{"formula": "Pt6ZnAl(111)", "sg": "P4/mmm", "xc": "r²SCAN", "work function [eV]": 5.02}
{"formula": "SrGa2SeS3", "sg": "Fddd", "xc": "r2SCAN, at 300 K", "density-of-states mass of the electrons [mₑ]": 0.95, "density-of-states mass of the holes [mₑ]": 2.02}
{"formula": "LaTmP2S2(001)", "sg": "Pnma", "case": "against: TiO2", "xc": "band alignment in G0W0 (on r2SCAN's bands)", "remark": "4f levels left out", "ionisation energy by G0W0 [eV]": 5.90, "electron affinity by G0W0 [eV]": 4.88, "barrier for holes from rutile TiO2 by G0W0 [eV]": -2.26, "limiting barrier from rutile TiO2 by G0W0 [eV]": -2.26}
{"formula": "Y5Ni6", "sg": "Cmmm", "xc": "r²SCAN", "volume [Å³/atom]": 19.3}
{"formula": "Nb2Ni3Si", "sg": "P4332", "xc": "r²SCAN", "density [g/cm³]": 8.36, "energy above competing phases [meV/atom]": 15, "cohesive energy [eV/atom]": 5.74, "states at Fermi level [per eV per atom]": 0.63}
{"formula": "CaThB4C2", "sg": "R-3m", "xc": "r²SCAN", "net magnetic moment [μB/atom]": 0.00}
{"formula": "NdCo3Si2(30-31)", "sg": "P6/mmm", "case": "treated as non-magnetic", "xc": "r²SCAN", "work function [eV]": 3.87}
{"formula": "Pa2ZrN3", "sg": "P6_3/mmc", "xc": "r²SCAN", "net magnetic moment [μB/atom]": 0.00}